## α-cristobalite SiO2(101) with 4.9 single silanols per nm², band of the torsion of OH bonded to Hf (one mode per cell) at the reacting site before the step Hf-O-H* + GaMe3 → Hf-O-GaMe2* + CH4 (earlier: HfCl4 binds at O-H and loses Cl as HCl, then H2O replaces the grafted group's Cl with OH, releasing HCl (three times)), 1.6 nm² cell
r2SCAN+rVV10 results
remark: not checked against measurements; less sure, as it couples to atoms that were held
IR intensity per cell from the dynamic dipole normal to the surface: 24 km/mol

## otherwise H-covered Si(001)-2×1, band of the wag of BH2 bonded to Ge and Si (mixed with the bend of SiH bonded to B and two Si; one mode per cell) at the reacting site after the step BH3(g) → BH2* + H* (at the two atoms of one dimer (bare Si and bare Ge)), 2.4 nm² cell
r2SCAN+rVV10 results
remark: not checked against measurements; other bonds also changed, which the equation doesn't show; the product may have lower forms
IR intensity per cell from the dynamic dipole normal to the surface: 3.8 km/mol